Li₂Mn₃O₈Ti (C2/m); r²SCAN+U; total magnetic moment per atom 0.0 μ_B/atom
Mg2SnF6 (P-31m); r²SCAN; total magnetic moment per atom 0.0 μ_B/atom
Al₂N₂O₃SiSr (P2₁2₁2₁); r²SCAN; total magnetic moment per atom 0.0 μ_B/atom
AlFe₃Zr₂ (P6₃/mmc); r²SCAN; total magnetic moment per atom 0.0 μ_B/atom